Calculated properties

[r²SCAN] ZrTaC2 (I41/amd), (100) surface: work function = 3.24 eV
[r²SCAN] TaNi(102) slab (P4/nmm), spin-paired calculation: work function = 4.53 eV
[r²SCAN] WGa4 (Im-3m), (111) surface: work function = 4.37 eV
[r²SCAN+rVV10] PtTlBi (F-43m), (110) surface: work function = 4.24 eV
[r²SCAN] TlCoRhO4 (P21/m), (001) surface: work function = 4.26 eV
[PBEsol] MoBe2 (Fd-3m), (211) surface: work function = 4.43 eV
[r²SCAN+rVV10] Pd₂Ag₄Sn(171) slab (Cmmm): work function = 4.60 eV
[r²SCAN] LiMgCuAl (F-43m), (110) surface: work function = 3.54 eV
[PBEsol] BaCoGa₆(102) slab (P4/mmm), spin-paired calculation: work function = 3.96 eV
[r²SCAN] Mg₂NiRhSb₂(112) slab (P4̄m2), spin-paired calculation: work function = 4.28 eV
[r²SCAN] Al₂GeC(101̄2) slab (P6₃/mmc): work function = 3.89 eV
[r²SCAN] Ta8Ir8Cu3Ga3Sn5 (R3m), (11-20) surface: work function = 4.54 eV
[r²SCAN] Zr2MoBN2 (Cmcm), (010) surface: work function = 2.28 eV
[r²SCAN] Sc₂Ta₃C₅(101) slab (C2/m): work function = 3.73 eV
[r²SCAN] AcRhSi₃(110) slab (Cmmm): work function = 3.00 eV
[r²SCAN+rVV10] CsSc3S4 (R-3m), (0001) surface: work function = 2.10 eV
[r²SCAN] Rh₃In₅GaTe(100) slab (Fmm2): work function = 4.20 eV
[PBEsol] UCo2B2 (I4/mmm), (102) surface, no spin: work function = 4.18 eV
[r²SCAN] Ta2MnCo3 (R-3m), (01-15) surface: work function = 4.57 eV
[r²SCAN] L10 CoNi(201) slab: work function = 4.65 eV
[r²SCAN] YWC2 (Pnma), (001) surface: work function = 4.40 eV
[PBEsol] Ti₃Mo₂GeC₄(0001) slab (P6₃/mmc): work function = 4.94 eV
[r²SCAN] ScZrCu₂As₃(101̄0) slab (P6₃mc): work function = 4.53 eV
[r²SCAN] Li₃Ta₅V₃Fe₃Co₅Si₈(112̄0) slab (R3m), spin-paired calculation: work function = 3.99 eV